formula & symmetry & system & functional & remark & result \\
\hline
SnSiGe$_2$ & P$\bar{4}$m2 & Bi dopant on a Ge site (BiGe) (next to 4 Si), sublattice concentration 1/16 & DFT-HSE06 & - & calculated gap between filled and empty levels 0.000 eV \\
Hf$_2$Zr$_2$S$_7$Se & Cm & - & DFT (LDA) & - & calculated smallest direct gap 0.656 eV \\
InGaAl3Sb5 & P1 & Si substituting for Sb (next to 2 Al and 2 In), 1 in 15 & DFT-PBEsol & - & calculated widest gap near the Fermi level 0.688 eV; calculated gap between filled and empty levels 0.000 eV \\
intermetallic TaPdCu$_4$ & F$\bar{4}$3m & vanadium dopant on a Ta site, sublattice concentration 1/4 & DFT-PBEsol & - & spin polarisation near the Fermi level 10.87 %; net spin moment of the cell 1.938 μB; largest spin moment on one atom 1.706 μB \\
yttrium aluminum selenide (Y$_4$AlSe$_2$) & P2$_1$/m & neutral Y-site vacancy (VY) (next to 2 Al and 2 Se), pure-element reservoirs, 28-atom supercell & DFT-r2SCAN & - & defect formation energy 2.49 eV \\
intermetallic La$_2$PdCu$_3$Al$_4$ & P$\bar{4}$m2 & neutral Cu-site vacancy (VCu) (4-fold site), pure-element reservoirs, 40-atom supercell & DFT-HSE06 & doubtful: it includes the strain energy of another functional's geometry & defect formation energy 0.60 eV \\
scandium copper phosphide (ScCu$_4$P$_2$) & R$\bar{3}$m & - & DFT-r2SCAN & - & density of states within about 0.2 eV of the Fermi level 0.172 states/eV per atom \\
Au$_6$GeBi$_2$ & P$\bar{3}$m1 & - & DFT-PBEsol & without LO-TO splitting & top optical phonon 196 cm⁻¹ \\